A C atom (in C5H13O2Si; bonded to 3 H and C) of the adsorbed product of the step Si-H* + Si(nPr)(OMe)3 → Si-Si(nPr)(OMe)2* + MeOH on 2×1-reconstructed Si(100) slab with both atoms of every dimer singly H-terminated (coverage = 0.85/nm2) was studied in HSE06 ΔSCF on r²SCAN+rVV10 geometries (remark: its lab check passed, but had no case like this; the product may have lower forms), where its C 1s core-level binding energy (CLBE, from the surface's pre-adsorption vacuum level, aligned to one measured peak) equals 289.62 eV.

Within PBE0-D3(BJ), the gas-phase reaction SeH(tBu) → SeH + tBu is found to have a Se-C bond length to the leaving ligand in the reactant of 1.985 Å, a sum of Wiberg-Mayer bond orders to the leaving ligand of 0.94, a relaxed bond stiffness (inverse compliance) of the bond being cleaved of 210 N/m, a total Bader charge of the departing ligand in the reactant complex of 0.00 e and a De to unrelaxed fragments of 291 kJ/mol.

an isolated system of one neutral antimony atom and one neutral barium atom (lowest potential curve found, separated-atom asymptote set to zero) was studied in scalar-relativistic r²SCAN (remark: not checked against measurements), where its interatomic potential at 1.4 Å equals 73.71 eV, its interatomic potential at 1.5 Å equals 51.87 eV, its interatomic potential at 1.6 Å equals 36.25 eV, its interatomic potential at 1.8 Å equals 17.12 eV, its interatomic potential at 2 Å equals 7.360 eV and its interatomic potential at 2.2 Å equals 2.262 eV.

Within ωB97M-V//ωB97X-D3(BJ), the gas-phase dissociation AlMe(NMe2)⁺ → Al(NMe2)⁺ + CH3 (remark: not checked against measurements) is found to have a reaction energy for dissociation at 0 K of 3.13 eV.

Dicarbonyl(cyclopentadienyl)cobalt adsorbed on amorphous Al2O3 with 7.2 OH per nm² (1.11 nm² cell) was studied in optB88-vdW//r²SCAN+rVV10 (remark: not checked against measurements; includes a surface proton's move; one patch of a glass that a learned potential made; the slab has a lower form), where its adsorption energy of the intact molecule, negative when bound equals -0.97 eV.

Rh(acac)(CO)* → Rh(CO)* + acac* on Rh(211) (acac: acetylacetonate) was studied in RPBE//rev-vdW-DF2, where its barrier height from the adsorbed reactant to the transition state equals 0.47 eV.

Interstitial Co in monoclinic HfO2 (space group P21/c) (net spin 1 μB at charge -2 and 0 μB at charge -3) was studied in r²SCAN (remark: one charge is never the lowest (negative U); may be a broken-symmetry spin state; such values missed their lab check), where its ΔE_rel at q = -2, initial geometry q = -3 equals 0.84 eV, its S (q = -2, from the q = -3 geometry) equals 28, its energy of the effective phonon mode at charge -2, 1D configuration coordinate for the -2/-3 transition equals 23 meV, its ΔE_rel at q = -3, initial geometry q = -2 equals 0.82 eV, its S (q = -3, from the q = -2 geometry) equals 26 and its energy of the effective phonon mode at charge -3, 1D configuration coordinate for the -2/-3 transition equals 24 meV.

acetic acid adsorbed on Si0.5Ge0.5(100), with OH on each dimer's Si and H on its Ge, on alternate sides of the row (adsorbed as the whole molecule, 0.82 per square nanometre) was studied in r²SCAN+rVV10 (remark: one random arrangement of the alloy; at best metastable, as a reacted form is lower in r2SCAN+rVV10), where its E_def(surface) equals 0.14 eV, its E(adsorbate in adsorbed geometry) − E(relaxed free adsorbate) equals 0.07 eV, its interaction energy between the deformed adsorbate and the deformed surface equals -1.13 eV and its non-local van der Waals contribution to the adsorption energy equals -0.19 eV.

antipolar orthorhombic (Pbca) HfO2 with In on 3.12% of the cation sites and Nb on 3.12% of the cation sites (stress-free, one quasi-random Hf30InNbO64 cell) was studied in r²SCAN+rVV10, where its effective CN of O equals 3.4 and its mean interatomic distance from O to its bonded neighbors equals 2.130 Å.

Within r²SCAN, Mo interstitial in a-TiO₂ (net charge +3, mean of per-cell minimum-energy sites) (remark: this method missed its lab check; a learned potential made the glass) is found to have a shortest interatomic distance from Mo of 2.02 Å.

Within ωB97M-V/SMD//B3LYP-D4, the aqueous cleavage of the Ge-O bond of Ge(OH)3-OSiH3 (a cluster model of SiGe's oxide) by Cl⁻ (3 further explicit waters, etchant at 1 mol/L, associative path) (remark: this method missed its lab check) is found to have a gas-phase electronic contribution to ΔG‡ at 25 °C of -69.3 kJ/mol, a continuum solvation component of the Gibbs free energy barrier at 25 °C of 87.0 kJ/mol, a zero-point component ΔE_ZPE of the Gibbs activation energy at 25 °C of 5.8 kJ/mol, a thermal enthalpy part of the Gibbs energy barrier at 25 °C of -1.6 kJ/mol and an entropy term (-TΔS) of the free energy barrier at 25 °C of 58.2 kJ/mol.

Within ωB97M-V/SMD//B3LYP-D4, the reaction of H₃O⁺(aq) with the low-k SiOCH model cluster SiF₃-CH₃ that hydrolyzes the Si–C bond (1 further explicit water, etchant at 1 mol/L, associative path) (remark: this method missed its lab check; no saddle was found, so a constrained structure stands in for it; with so few waters the separated reactants lie too high, so the etchant seems too reactive) is found to have an electronic energy of the Si–O bond-forming first transition state with respect to the separated reactants of 33.1 kJ/mol.

the gas-phase reaction Al(CH₃)₂Cl + N₂H₄ → Al(NH₂NH)(CH₃)₂ + HCl was studied in collision-limit rate theory on r²SCAN-D4//ωB97X-D3(BJ) (remark: the same calculation in ωB97M-V missed its lab check on rates; no saddle was found, and the real rate may be far lower; the pair may be trapped as a complex; a second search found a slower path, over a saddle), where its log10 rate constant (upper bound, cm3 molecule-1 s-1, 100 °C, high-P limit) equals -20.3, its log10 rate constant (upper bound, cm3 molecule-1 s-1, 200 °C, high-P limit) equals -18.1, its log10 rate constant (upper bound, cm3 molecule-1 s-1, 300 °C, high-P limit) equals -16.7 and its log10 rate constant (upper bound, cm3 molecule-1 s-1, 400 °C, high-P limit) equals -15.7.

a shorted capacitor of wurtzite Al0.67Sc0.33N (0001) between Pt(111) electrodes (8 cation planes thick, ordered alloy with zigzag chains of the rarer cation, fcc Pt strained to fit the film, abrupt single-domain model, with 1/3 N added for each outermost cation at its top interface, polarized away from the top interface) was studied in TASK on r²SCAN+rVV10 geometries (remark: not checked against measurements), where its internal electric field along the film normal (positive along the polarization) equals -0.9 MV/cm.

an O vacancy holding one H in amorphous In-Zn oxide (In:Zn = 1:1) (mean over sites) was studied in DD-PBE0 (remark: a learned potential made the glass; not checked against measurements; leaves out levels buried in the valence band, so may be too shallow; some of its traps are shallow in r2SCAN, and may ionise in a larger cell), where its filled KS defect level vs. CBM, q = -1 equals -1.03 eV.

Within RPBE, diffusion of the Co self-interstitial along the coincidence interface of Si-terminated CoSi2(111) with N-terminated wurtzite AlN(000-1) (9:13 heterointerface supercell, azimuthal angle 13.9°, misfit strain of 0.7% and 0.7% accommodated in AlN) (remark: the same calculation in r2SCAN missed its lab check; an idealized interface) is found to have an energy of the defect at the boundary minus that of the same defect in bulk CoSi₂ of 0.14 eV.

polar o-HfO₂ with 3.12% of the cations replaced by Sr and 1.56% of the O sites left vacant as compensation (single-domain (001) epitaxial film at 0% in-plane biaxial strain, single Hf₃₁SrO₆₃ SQS, 1 ∥ long axis, 3 ∥ polarization defined relative to the fluorite phase) was studied in DFT-LDA (remark: not checked against measurements), where its substrate-clamped piezoelectric constant d33,f in the out-of-plane direction equals -3.82 pm/V.

Al(Me-amd)I* → Al(Me-amd)* + I* on the Al/Ir-terminated IrAl(110) surface (Me-amd: N,N'-dimethylacetamidinate) was studied in r²SCAN+rVV10//rev-vdW-DF2 (remark: this method puts whole depositions too far uphill), where its ΔrE for separately adsorbed species equals -0.39 eV.

an adlayer of Cp on Si-terminated hexagonal MoSi2(10-11) (A = 1.78 nm²) was studied in RPBE//rev-vdW-DF2 (remark: not checked against measurements), where its average formation energy per adsorbate with respect to CH₄ and H₂ gases, 0.6 adsorbates/nm² equals 6.69 eV and its average formation energy per adsorbate with respect to CH₄ and H₂ gases, 1.7 adsorbates/nm² equals 7.07 eV.

Within r²SCAN, the Ba-Ir-In compound BaIr₂In₉ (space group No. 191) (cell and coordinates from the r²SCAN meta-GGA) is found to have a vF (Fermi-surface average) of 7.02 ×10⁵ m/s.

An ordered monolayer of the alcohol C8H18O (R-OH → RO* + ½ H2, R = octyl) on Ru(0001) (clean surface) (molecules packed at 4.54 per nm², 2 to a cell) was studied in r²SCAN+rVV10 on rev-vdW-DF2 geometries (remark: not checked against measurements), where its energy change per molecule on reaction of the gas with the uncoated surface (negative if energy is released) equals -1.46 eV and its Φ_bare equals 5.16 eV.

The reaction O-Mg(C5H5)* + H2O → O-Mg(OH)* + CpH (co-reactant's ligand exchange; following O-H* + MgCp2 → O-Mg(C5H5)* + CpH; the grafted Mg is bonded to one O and one OH of the surface) on a-InGaZnO₄ with 6.9 OH/nm² (surface supercell of 1.16 nm²) was studied in transition-state theory on HSE06-D3(BJ)//r²SCAN+rVV10 (remark: r2SCAN+rVV10 missed its lab check on barriers; one patch of a glass that a learned potential made; the products lie above the transition state), where its base-10 logarithm of the rate constant (s⁻¹) at 400 °C, with the adsorbed state as the initial state equals 8.4.

Within r²SCAN+rVV10//rev-vdW-DF2, the reaction Mo((CH3)3CN)(NH3)* → Mo((CH3)3CN)* + NH3* on Mo/N-terminated β-Mo2N(001) (remark: this method puts whole depositions too far uphill; the program warned about an electronic state) is found to have a ΔrE for separately adsorbed species of 0.01 eV.

Within r²SCAN, a freestanding (110) thin film (t = 0.72 nm) of scandium trialuminide (space group No. 221) (5 atomic layers, Al-terminated on both sides, ordered H adlayer of 4.2 atoms/nm² on the top surface) is found to have a H height above the topmost atom of the film of 1.16 Å and a smallest H adatom–Al nearest-neighbour separation of 1.80 Å.

Mn at the Cu/β-Si₃N₄ coincidence phase boundary, (111) plane of Cu against (0001) plane of β-Si₃N₄ (most open Cu site, solute density 1/0.50 nm⁻², coincidence cell 9:1, twist 0°, ε(Si₃N₄) = -0.3%, -0.3%) was studied in r²SCAN (remark: not checked against measurements; an idealized interface, with no sites tried inside the Si3N4), where its solute segregation energy, referenced to a substitutional site in bulk Cu (negative values favour segregation) equals -0.06 eV.

Within RPBE//rev-vdW-DF2, the reaction CCHCHCHCCHO* + O* → CCCHCHCCHO* + OH* on Mo(111) (remark: not checked against measurements) is found to have a ΔrE for separately adsorbed species of -0.17 eV.

Within r²SCAN-D4//ωB97X-D3(BJ), the gas-phase silylation Pt(acac)2 + Si2H6 → Pt(SiH3)(acac) + SiH3OC(CH3)(CHC(CH3)(O)) (acac: acetylacetonate) (remark: not checked against measurements; a species has a lower, rearranged form) is found to have a ΔH of reaction at 298 K of 78.7 kJ/mol.

Within rev-vdW-DF2, substitutional Te on the Se site in freestanding 1T-SnSe₂ monolayer is found to have a stable charge state at midgap Fermi level of 0.00 e.

Within HISS, a vacant O site near the interface of the Hf₀.₅Zr₀.₅O₂/SiO₂ stack on the (001) face of Si (1.7 Å into the amorphous SiO2 from interface 3, the second interface of SiO2 with Hf0.5Zr0.5O2, at a site bonded to 2 Si) (remark: one site in one model; one charge is only metastable; the same calculation in HSE06 missed its lab check) is found to have a (+1/0) charge transition level above the Si VBM of -0.66 eV.

adsorbed CH₂CHCH on Si-terminated Mo₅Si₃(110) was studied in rev-vdW-DF2 (remark: this method missed its lab check), where its formation energy referenced to gas-phase CH₄ and H₂ equals 2.53 eV.

Within r²SCAN, an O-vacancy defect near the HfO₂(100) (orthorhombic)/SiO₂ (amorphous) interface (0.3 Å into the orthorhombic HfO2 from interface 1, total charge +1, reaction: H in the O vacancy → the vacancy + H on a nearby anion) (remark: one path at one site in one model; only H's modes are counted; not checked against measurements) is found to have a ZPE correction to Ea,fwd with ordinary hydrogen (protium) of -0.112 eV, a ZPE correction to Ea,fwd with D in place of H of -0.079 eV, a change in reverse barrier height due to zero-point energy, H case of -0.170 eV, a ZPE(transition state) − ZPE(final state) for deuterium of -0.120 eV, a reaction-energy shift from zero-point motion for ¹H of 0.058 eV and a zero-point vibrational energy (ZPVE) correction to the energy of reaction, deuterium case of 0.041 eV.

Within r²SCAN+rVV10, an N atom (bonded to 2 N, and to Ru of the surface) of intact adsorbed benzotriazole on bare RuAl(110) (coverage 1.00 per nm²) is found to have a shortest N–N bond length of 1.37 Å, a max. N-N bond distance of 1.40 Å, a N–Ru bond length to the surface of 2.13 Å and a vertical distance above the highest heavy atom of the adsorbate-free surface of 2.1 Å.